Calculated properties

We ran HSE06 ΔSCF on r²SCAN+rVV10 geometries on a surface Si atom (bonded to 3 O, and to F of the adsorbate; 2.3 Å below the adsorbate-free surface's top heavy atom) beside reacted WF6 (split into CH3F5W (with CH3 from the slab, with no bond to the surface) and F (on Si)) on (101) face of alpha-cristobalite (SiO2) bearing 4.9 silicon-bonded CH3 groups per square nanometer (adsorbate coverage of 0.61 per nm²) (remark: its lab check passed, but had no case like this; other products may be lower) and found that its silicon 2p3/2 ionisation energy referred to the adsorbate-free surface's vacuum level after calibration against a single measured line is 108.19 eV and its Si 2p3/2 CLS relative to the substrate component is 0.73 eV.
When the reaction Al(N(CH3)2)2(acac)* → Al(N(CH3)2)(acac)* + N(CH3)2* on Al/Co-terminated CoAl(110) (acac: acetylacetonate) is calculated with rev-vdW-DF2 (remark: the program warned about an electronic state), the d_TS(Al-N), breaking bond is 2.52 Å, the ν_imag of the transition state (magnitude, slab frozen) is 168 cm⁻¹, the net adsorbate charge at the transition state from Bader analysis is -1.13 e and the zero-point vibrational energy correction to the forward reaction barrier is -0.09 eV.
When S_{Si}-N_{i} in c-Si (spin-polarized, total moment 0 μB at charge state +1 and 1 μB at charge state 0) is calculated with HSE (remark: depends on the cell's size; such values missed their lab check), the relaxation energy in charge state +1, from the equilibrium geometry of charge state 0 is 0.03 eV, the Huang-Rhys parameter for charge state +1, from the relaxed geometry of charge state 0 is 0.99, the effective phonon energy ħΩ in charge state +1, along the +1/0 configuration coordinate is 28 meV, the relaxation energy in charge state 0, from the equilibrium geometry of charge state +1 is 0.02 eV, the Huang-Rhys parameter for charge state 0, from the relaxed geometry of charge state +1 is 0.88 and the effective phonon energy ħΩ in charge state 0, along the +1/0 configuration coordinate is 26 meV.
When the product complex (PC) for the ligand exchange WOF4(g) + Zn(C2H5)2(g) → WO(C2H5)F3(g) + Zn(C2H5)F(g) (spin-zero state) is calculated with ωB97X-D3(BJ), the Zn-F internuclear distance for the bond formed in going from reactants to products is 1.90 Å and the Mayer bond order of the Zn–F bond formed in the reaction is 0.46.
When the gas-phase reaction ZnEt2 + H2O → ZnEt(OH) + C2H6 is calculated with CCSD(T)//PBE0-D3(BJ) (remark: not checked against measurements), the ΔrH(298 K) is -71.9 kJ/mol.
When an O atom (bonded to 3 Zn; to 4 Zn without the defect; 2.82 Å from the defect) at an O vacancy holding one H (charge +1; as H on metal; the missing O was bonded to 4 Zn; nearest metals Zn at 1.8 Å, Zn at 1.8 Å, Zn at 2.4 Å, Zn at 2.9 Å and Zn at 3.1 Å) in amorphous indium zinc oxide with an atomic In:Zn ratio of 1:5 is calculated with r²SCAN (remark: not checked against measurements; a learned potential made the glass; without the cell's charged background, about 0.2 eV higher per unit of positive charge; with the core hole its sign may differ), the O 1s binding energy shift in the initial-state approximation, relative to the O mean in the pristine film is -0.57 eV and the O 1s binding energy shift without final-state effects, relative to the same atom in the absence of the defect is -0.67 eV.
We ran r²SCAN+rVV10 on a cubic MgO (110) slab model (rock salt, Fm-3m, 10 cation layers, no substrate) (1:1 replacement of oxygen by NH, 2 per side in a 50 Å² (2×2) cell) (remark: not checked against measurements; sensitive to the arrangement of H) and found that its interplanar spacing of cation planes 1 and 2, indexed from the surface with the higher vacuum energy level is 1.302 Å, its interplanar spacing of cation planes 2 and 3, indexed from the surface with the higher vacuum energy level is 1.564 Å, its interplanar spacing of cation planes 3 and 4, indexed from the surface with the higher vacuum energy level is 1.448 Å, its interplanar spacing of cation planes 4 and 5, indexed from the surface with the higher vacuum energy level is 1.496 Å, its interplanar spacing of cation planes 5 and 6, indexed from the surface with the higher vacuum energy level is 1.469 Å and its interplanar spacing of cation planes 6 and 7, indexed from the surface with the higher vacuum energy level is 1.497 Å.
When the Mo(CH2CHCH2)4 + H → Mo(CH2CHCH2)3 + CH3CHCH2 reaction with all species adsorbed on Mo(110) is calculated with harmonic transition-state theory on RPBE//rev-vdW-DF2 (remark: a lower path, on which other bonds change too, may exist; only an estimate, as no saddle converged; further bonds break past the saddle), the log₁₀(k_1/s⁻¹), forward step, per site with θ = 1 for each adsorbed reactant, T = 200 °C is -1.0, the log₁₀(k_1/s⁻¹), forward step, per site with θ = 1 for each adsorbed reactant, T = 300 °C is 1.7, the log₁₀(k_1/s⁻¹), forward step, per site with θ = 1 for each adsorbed reactant, T = 400 °C is 3.6 and the log10 of the site-normalized backward rate constant in s⁻¹ at unit coverages, 300 °C is -24.4.
We ran RPBE//rev-vdW-DF2 on the CH2CHCHCH2O + O → CH2CHCCH2O + OH reaction with all species adsorbed on Ru(10-11) and found that its E_a relative to separately adsorbed reactants is 1.24 eV.
We ran PBEsol ΔSCF on r²SCAN+rVV10 geometries on a C atom (in CHO2; bonded to H and 2 O) of reacted HCOOH (split into CHO2 (on Hf) and H (on O)) on hydroxylated m-HfO2(-111) with 2.3 terminal OH, 2.3 bridging OH and 2.3 H2O per nm² (adsorbate coverage of 0.76 per nm²) (remark: not checked against measurements; other products may be lower; less sure, as electrons probably drifted into a level that the hole pulls down) and found that its C 1s binding energy shift vs. gaseous HCOOH (reference C bonded to H and 2 O) is -2.25 eV.
We ran ωB97M-V/SMD//B3LYP-D4 with no outer waters on the aqueous conversion of [Cu(C4H4O4)(H2O)5] (octahedral, doublet, ligand bound by 1 carboxyl O) to [Cu(C4H4O4)(H2O)3] (square pyramidal, doublet, ligand bound by 2 carboxyl O) (balanced by liquid water; ligand, in any protonation state: succinate) (remark: not checked against measurements) and found that its standard Gibbs free energy change at 25 °C is 0.7 kJ/mol.
We ran r²SCAN on the Vac_{O} defect in ZnGaInO4 (space group #10) (chemically ordered cations, lowest-energy relaxed structure in each charge state) (remark: not checked against measurements) and found that its relaxation volume at charge +2, Fermi level at the top of the valence band is 7.7 Å3, its relaxation volume of the defect with charge +2, electron chemical potential at the CBM is 14.1 Å3, its ∂E^f/∂ε_biax, (001) plane, tensile ε > 0, q = +2, E_F = VBM is 91 meV/% and its ∂E_form/∂ε for [100] uniaxial loading with free lateral relaxation, tensile strain positive, charge +2, Fermi energy at the VBM is -7 meV/%.